Computed values

[r2SCAN+rVV10] 5-atom antimony nucleus on the clean distorted cubic TaN(100) surface, lowest form found, unreacted with the surface (remark: this method missed its lab check; a larger cell may hold a lower, longer shape; the slab's magnetism may be an artefact; a soft, vacancy-free slab, unlike the real crystal): binding energy per atom against isolated adatoms (positive if bound) = 0.44 eV, energy to detach one atom as an isolated adatom = 0.23 eV, binding energy per atom against free atoms (positive if bound) = 3.40 eV, energy to split into adsorbed clusters of 3 and 2 atoms = 0.09 eV
[PBEsol] 4-atom Rh cluster on the Rh(111) surface, lowest form found, unreacted with the surface (remark: the same calculation in r2SCAN+rVV10 missed its lab check; its magnetic state differs between methods): binding energy per atom against isolated adatoms (positive if bound) = 0.67 eV, energy to detach one atom as an isolated adatom = 1.01 eV, energy per atom relative to the bulk metal = 1.05 eV, binding energy per atom against free atoms (positive if bound) = 5.63 eV, energy to split into adsorbed clusters of 2 and 2 atoms = 1.31 eV
[HSE06+D3(BJ)//r2SCAN+rVV10] a 6-atom Mo cluster on α-cristobalite SiO2(101) with 4.9 NH2 per nm², lowest form found, unreacted with the surface (remark: the same calculation in r2SCAN+rVV10 missed its lab check; may include a change of the surface itself; rests on an intact structure that is metastable against reacting with the surface; the program warned about an electronic state; the surface is metastable, as it has a lower form): binding energy per atom against isolated adatoms (positive if bound) = 2.22 eV
[r2SCAN+rVV10] Co_2 cluster on the clean NiAl(110) surface, lowest form found, unreacted with the surface (remark: this method missed its lab check): binding energy per atom against isolated adatoms (positive if bound) = 0.02 eV, energy to detach one atom as an isolated adatom = 0.05 eV, binding energy per atom against free atoms (positive if bound) = 3.67 eV
[PBEsol] Ta_3 cluster on the clean TiN(100) surface, lowest form found, unreacted with the surface (remark: the same calculation in r2SCAN+rVV10 missed its lab check): binding energy per atom against isolated adatoms (positive if bound) = 1.73 eV, energy to detach one atom as an isolated adatom = 2.39 eV, energy per atom relative to the bulk metal = 2.48 eV, binding energy per atom against free atoms (positive if bound) = 6.46 eV
[PBEsol] 3-atom Au cluster on bare β-Si3N4(0001), lowest form found, unreacted with the surface (remark: the same calculation in r2SCAN+rVV10 missed its lab check; the surface is metastable, as it has a lower form; the flat form isn't level): binding energy per atom against isolated adatoms (positive if bound) = 0.67 eV, energy to detach one atom as an isolated adatom = 0.83 eV, energy per atom relative to the bulk metal = 0.38 eV, binding energy per atom against free atoms (positive if bound) = 3.35 eV
[PBEsol] a 6-atom Au cluster on Ru(0001), with a quarter layer of O in hcp hollows (2×2), lowest form found, unreacted with the surface (remark: the same calculation in r2SCAN+rVV10 missed its lab check; a larger cell may hold a lower, longer shape): binding energy per atom against isolated adatoms (positive if bound) = 0.22 eV, energy to detach one atom as an isolated adatom = 0.27 eV, energy per atom relative to the bulk metal = 0.38 eV, binding energy per atom against free atoms (positive if bound) = 3.36 eV, energy to split into adsorbed clusters of 4 and 2 atoms = 0.42 eV, energy to split into adsorbed clusters of 3 and 3 atoms = 0.44 eV
[RPBE] a 4-atom Zn cluster on W(110), lowest form found, unreacted with the surface (remark: the same calculation in r2SCAN+rVV10 missed its lab check): binding energy per atom against isolated adatoms (positive if bound) = 0.10 eV, energy to detach one atom as an isolated adatom = 0.18 eV, energy per atom relative to the bulk metal = -0.50 eV, binding energy per atom against free atoms (positive if bound) = 1.24 eV, energy to split into adsorbed clusters of 2 and 2 atoms = 0.27 eV
[r2SCAN+rVV10] Cu_3 on Si(111):CH3, one CH3 per outermost Si atom, lowest form found, unreacted with the surface (remark: this method missed its lab check; an atom lies within the surface; may include a change of the surface itself; includes the cost of raising sunken adatoms to the surface): binding energy per atom against isolated adatoms (positive if bound) = -0.60 eV, energy to detach one atom as an isolated adatom = -0.32 eV
[PBEsol] Ru_6 cluster on the clean MgO(100) surface, lowest form found, unreacted with the surface (remark: the same calculation in r2SCAN+rVV10 missed its lab check): binding energy per atom against isolated adatoms (positive if bound) = 3.34 eV, energy to detach one atom as an isolated adatom = 5.11 eV, energy per atom relative to the bulk metal = 2.75 eV, binding energy per atom against free atoms (positive if bound) = 5.02 eV, energy to split into adsorbed clusters of 4 and 2 atoms = 6.31 eV, energy to split into adsorbed clusters of 3 and 3 atoms = 7.21 eV
[RPBE] 2-atom antimony cluster on the (111) surface of copper, lowest form found, unreacted with the surface (remark: the same calculation in r2SCAN+rVV10 missed its lab check): binding energy per atom against isolated adatoms (positive if bound) = 0.13 eV, energy to detach one atom as an isolated adatom = 0.27 eV, binding energy per atom against free atoms (positive if bound) = 2.73 eV
[rev-vdW-DF2] adsorbed platinum cluster of 5 atoms on single-layer WS2, lowest form found, unreacted with the surface (remark: the same calculation in r2SCAN+rVV10 missed its lab check): binding energy per atom against isolated adatoms (positive if bound) = 1.13 eV, energy to detach one atom as an isolated adatom = 1.34 eV, energy per atom relative to the bulk metal = 1.99 eV, energy to split into adsorbed clusters of 3 and 2 atoms = 2.84 eV
[r2SCAN+rVV10] Ti_6 cluster on the clean α-Al2O3(0001) surface, lowest form found, unreacted with the surface (remark: this method missed its lab check; the program warned about an electronic state): binding energy per atom against isolated adatoms (positive if bound) = 0.65 eV, energy to detach one atom as an isolated adatom = 0.90 eV, energy per atom relative to the bulk metal = 0.85 eV, binding energy per atom against free atoms (positive if bound) = 4.02 eV, energy to split into adsorbed clusters of 4 and 2 atoms = 1.03 eV, energy to split into adsorbed clusters of 3 and 3 atoms = 0.71 eV
[r2SCAN+rVV10] 6-atom silver cluster on the (0001) surface of titanium, lowest form found, unreacted with the surface (remark: this method missed its lab check; a larger cell may hold a lower, longer shape; the slab's magnetism may be an artefact): binding energy per atom against isolated adatoms (positive if bound) = 0.24 eV, energy to detach one atom as an isolated adatom = 0.34 eV, energy per atom relative to the bulk metal = -0.09 eV, binding energy per atom against free atoms (positive if bound) = 3.26 eV, energy to split into adsorbed clusters of 4 and 2 atoms = 0.46 eV, energy to split into adsorbed clusters of 3 and 3 atoms = 0.48 eV
[RPBE] 4-atom silver cluster on the (0001) surface of cobalt, lowest form found, unreacted with the surface (remark: the same calculation in r2SCAN+rVV10 missed its lab check): binding energy per atom against isolated adatoms (positive if bound) = 0.05 eV, energy to detach one atom as an isolated adatom = 0.11 eV, energy per atom relative to the bulk metal = 0.01 eV, binding energy per atom against free atoms (positive if bound) = 2.01 eV, energy to split into adsorbed clusters of 2 and 2 atoms = 0.12 eV
[r2SCAN+rVV10] Mo_6/m-HfO2(-111) (clean surface), lowest form found, unreacted with the surface (remark: this method missed its lab check; rests on an intact structure that is metastable against reacting with the surface): binding energy per atom against isolated adatoms (positive if bound) = 2.52 eV, energy to detach one atom as an isolated adatom = 3.30 eV